* C14H9BrN2O2 [P21]: r2SCAN+rVV10 N 2p electron count per atom (filled states) 3.5, N 2p-band center vs. VBM (occupied states) -4.02 eV, Br 4p electron count per atom (filled states) 5.0, Br 4p-band center vs. VBM (occupied states) -2.16 eV
* RbK2InCl4 [P2/m]: r2SCAN+rVV10 In 5p electron count per atom (filled states) 0.8, Cl 3p electron count per atom (filled states) 5.7, Cl 3p-band center vs. VBM (occupied states) -2.08 eV
* Sc6GaAl3 intermetallic [P21/m]: r2SCAN Al 3p electron count per atom (filled states) 2.5, EF-referenced center of mass of the occupied Al 3p partial DOS -2.26 eV
* Pd8Ga2As (palladium gallium arsenide) [C2/m]: r2SCAN As 4s electron count per atom (filled states) 1.6, EF-referenced center of mass of the occupied As 4s partial DOS -12.34 eV, As 4p electron count per atom (filled states) 3.4, EF-referenced center of mass of the occupied As 4p partial DOS -4.99 eV
* LaY2ScO (lanthanum yttrium scandium oxide) [P4/mmm]: r2SCAN La 5d electron count per atom (filled states) 2.5, EF-referenced center of mass of the occupied La 5d partial DOS -1.09 eV, La 4f electron count per atom (filled states) 0.1, EF-referenced center of mass of the occupied La 4f partial DOS -1.33 eV, Y 4d electron count per atom (filled states) 1.9, EF-referenced center of mass of the occupied Y 4d partial DOS -1.35 eV
* Sr4Bi2Sb (strontium bismuth antimonide) [I-42d]: r2SCAN+rVV10 Bi 6s electron count per atom (filled states) 1.8, EF-referenced center of mass of the occupied Bi 6s partial DOS -9.70 eV, Bi 6p electron count per atom (filled states) 4.7, EF-referenced center of mass of the occupied Bi 6p partial DOS -1.03 eV, Sb 5s electron count per atom (filled states) 1.8, EF-referenced center of mass of the occupied Sb 5s partial DOS -8.02 eV
* C16H12N2 [P21/c]: r2SCAN+rVV10 C 2p electron count per atom (filled states) 2.8, C 2p-band center vs. VBM (occupied states) -4.95 eV, H 1s electron count per atom (filled states) 0.7, H 1s-band center vs. VBM (occupied states) -5.41 eV, N 2p electron count per atom (filled states) 3.6, N 2p-band center vs. VBM (occupied states) -3.39 eV
* C12H11CuIN3O [P-1]: r2SCAN+rVV10 Cu 3d electron count per atom (filled states) 9.8, Cu 3d-band center vs. VBM (occupied states) -0.97 eV, C 2p electron count per atom (filled states) 2.5, C 2p-band center vs. VBM (occupied states) -6.41 eV, O 2p electron count per atom (filled states) 4.6, O 2p-band center vs. VBM (occupied states) -4.96 eV
* MnSbO2At [P21/m]: r2SCAN+rVV10 O 2p electron count per atom (filled states) 5.1, O 2p-band center vs. VBM (occupied states) -5.13 eV, At 6p electron count per atom (filled states) 5.4, At 6p-band center vs. VBM (occupied states) -1.91 eV
* Rb6MgF8 (rubidium magnesium fluoride) [Fm-3m]: r2SCAN Rb 4p electron count per atom (filled states) 6.0, Rb 4p-band center vs. VBM (occupied states) -7.48 eV, F 2p electron count per atom (filled states) 5.9, F 2p-band center vs. VBM (occupied states) -0.61 eV
* Hf4Ru5Sn intermetallic [P4/mmm]: r2SCAN Hf 5d electron count per atom (filled states) 2.8, EF-referenced center of mass of the occupied Hf 5d partial DOS -3.19 eV, Ru 4d electron count per atom (filled states) 7.4, EF-referenced center of mass of the occupied Ru 4d partial DOS -2.92 eV, Sn 5s electron count per atom (filled states) 1.2, EF-referenced center of mass of the occupied Sn 5s partial DOS -9.17 eV
* PuICl [P3m1]: r2SCAN+rVV10 Pu 6d electron count per atom (filled states) 1.7, Pu 5f electron count per atom (filled states) 5.7, EF-referenced center of mass of the occupied Pu 5f partial DOS -0.97 eV, I 5p electron count per atom (filled states) 5.0, EF-referenced center of mass of the occupied I 5p partial DOS -4.26 eV, Cl 3p electron count per atom (filled states) 5.2